First-principles data

[PBEsol] Fe1 Hf2 Ir1 (Fm-3m), manganese atom occupying an iron lattice site, sublattice concentration 1/8: density of states within about 0.4 eV of the Fermi level = 0.540 states/eV per atom, spin polarisation near the Fermi level = 40.05 %, net spin moment of the cell = 6.511 μB, largest spin moment on one atom = 1.292 μB
[HSE06] Mg3 Y2 (P4/mmm), (110) surface plane, film 7.9 angstroms in thickness: density of states within about 0.2 eV of the Fermi level = 0.800 states/eV per atom
[r2SCAN] Sc6Cu2O (P21/c), Li substituting for Cu, 1 in 8: lattice constant a = 6.054 Å, lattice constant b = 6.223 Å, lattice constant c = 10.60 Å, mean distance from the doped site to its 6 nearest neighbours = 2.784 Å, change in volume per atom = 0.671 %
[r2SCAN] P3 Sb1 Ti1 (Pm): calculated band gap = 0.00 eV
[HSE06] Se3 V2 (P2_1/m), (010) surface plane, film 6.5 angstroms in thickness: calculated band gap = 0.00 eV
[PBEsol] Ge3 Si3 Sn1 (R3m): bulk modulus = 70 GPa
[r2SCAN] Ti4AlN3 MAX phase, lead atom occupying an aluminum lattice site, x_Pb = 25%: calculated gap between filled and empty levels = 0.000 eV
[HSE06] L12 TiIr3 (Pm-3m), zirconium atom occupying a titanium lattice site, sublattice concentration 1/8: density of states within about 0.4 eV of the Fermi level = 0.537 states/eV per atom
[WC] Ge1 Rb2 Se4 Zn1 (I-42m), aluminum atom occupying a zinc lattice site, sublattice concentration 1/4 (remark: doubtful: it includes the strain energy of another functional's geometry): substitution energy = -0.24 eV
[PBEsol] ordered CdSn0.5Ge0.5As2 (I-42m): elastic constant C33 = 82.67 GPa, elastic constant C44 = 31.99 GPa, Poisson's ratio (Hill average) = 0.320, longitudinal speed of sound in a polycrystal = 3.971 km/s, transverse speed of sound in a polycrystal = 2.043 km/s, elastic Debye temperature = 228.6 K
[PBEsol] P1 Pt3 Sr1 (C2/m), neutral interstitial argon atom, 30-atom host supercell, chemical potentials taken from the elemental phases: formation energy = 4.77 eV
[r2SCAN] N6 Nb1 Ti1 Zr4 (P3m1), oxygen atom occupying a nitrogen lattice site (site 2 of 6), sublattice concentration 1/24 (remark: doubtful: the cells may differ in a second way, such as a distortion that only some of them made, so their differences needn't come from the stated change): density of states within about 0.4 eV of the Fermi level = 0.356 states/eV per atom
[SevenNet-0 (machine-learned potential)] Fe4 Ni5 Pt1 V2 (I4mm): highest zone-centre vibration of the computed cell = 282.2 cm⁻¹, energy of mixing from VFe2Pt3 and VFe2Ni3 in the P4/mmm structure = 8.837 meV/atom
[rev-vdW-DF2] TaSe3 (P21/m): calculated band gap = 0.00 eV; vs lab value: band gap 0 eV (a metal, no gap)
[r2SCAN] As2 B1 Ga1 (P3m1), zinc atom occupying a gallium lattice site, sublattice concentration 1/9 (remark: doubtful): substitution energy = 0.11 eV
[SOGGA] Ba1 Bi1 In3, (100) thin film, approximately 7 Å thick (remark: doubtful): density of states within about 0.2 eV of the Fermi level = 0.523 states/eV per atom